First-principles data

Within PBE, B2 CoFe(1 1 0) in Pm-3m (7.9-Å-thick slab) (remark: doubtful: it includes the strain energy of another functional's geometry) is found to have an E_surf of 2.27 J/m².
Within LDA, Ta4InTe4Se4(0 0 1) in F-43m (16.8-Å-thick slab) (remark: doubtful: it includes the strain energy of another functional's geometry) is found to have an E_surf of 0.37 J/m².
The (001) surface of BiAsO4 in I41/a (8.7 Å film) was studied in PBEsol, where its E_surf equals 0.55 J/m².
ZrSn2(0 1 0) in Fddd (12.1-Å-thick slab) was studied in PET-OMAD-S (machine-learned potential), where its E_surf equals 1.26 J/m².
Within LDA, LiCoAs(0 0 1) in P4/nmm (18.2-Å-thick slab) (remark: doubtful: it includes the strain energy of another functional's geometry) is found to have an E_surf of 0.48 J/m².
Within PET-MAD-S 1.6 (machine-learned potential), the (11-20) surface of RbKGeF6 in P3m1 (8.8 Å film) is found to have an E_surf of 0.44 J/m².
Within PBE, IrNiSi2(0 1 0) in Pmc2_1 (12.0-Å-thick slab) is found to have an E_surf of 2.59 J/m².
Within PBE, the (0001) facet of low quartz (SiO2) (9.1-Å-thick slab) (remark: doubtful: it includes the strain energy of another functional's geometry) is found to have an E_surf of 2.19 J/m². When SiO2 (quartz, P3121) is measured, the mean surface energy is 0.78 J/m² (powder).